r2SCAN meta-GGA run on HfCu2Zn2 (space group Pmmn) finished: Bader volume averaged over Hf sites = 14.9 Å^3, Bader volume averaged over Cu sites = 14.6 Å^3, Bader volume averaged over Zn sites = 14.4 Å^3
r2SCAN meta-GGA run on Ti2PtGa (space group P4/mmm) finished: Bader volume averaged over Ti sites = 10.8 Å^3, Bader volume averaged over Pt sites = 23.4 Å^3, Bader volume averaged over Ga sites = 18.3 Å^3
r2SCAN meta-GGA run on VNiGa (space group P-62m) finished: Bader volume averaged over V sites = 10.6 Å^3, Bader volume averaged over Ni sites = 13.6 Å^3, Bader volume averaged over Ga sites = 14.1 Å^3
r2SCAN+rVV10 run on In11Te16 (space group P-4m2) finished: Bader volume averaged over In sites = 21.5 Å^3, Bader volume averaged over Te sites = 41.8 Å^3
r2SCAN meta-GGA run on KLi2AsO4 (space group I-42m) finished: Bader volume averaged over K sites = 16.7 Å^3, Bader volume averaged over Li sites = 3.5 Å^3, Bader volume averaged over As sites = 7.7 Å^3, Bader volume averaged over O sites = 16.9 Å^3
r2SCAN meta-GGA run on La4IrPtAu2 (space group P2/m) finished: Bader volume averaged over La sites = 22.6 Å^3, Bader volume averaged over Ir sites = 32.7 Å^3, Bader volume averaged over Pt sites = 33.0 Å^3, Bader volume averaged over Au sites = 34.9 Å^3
r2SCAN meta-GGA run on Pt3Ga2Sn (space group P21/m) finished: Bader volume averaged over Pt sites = 21.6 Å^3, Bader volume averaged over Ga sites = 12.7 Å^3, Bader volume averaged over Sn sites = 18.5 Å^3
r2SCAN+U run on SrCaMnNbO6 (space group I-4m2) finished: Bader volume averaged over Sr sites = 15.9 Å^3, Bader volume averaged over Ca sites = 12.9 Å^3, Bader volume averaged over Mn sites = 7.3 Å^3, Bader volume averaged over Nb sites = 8.5 Å^3, Bader volume averaged over O sites = 13.1 Å^3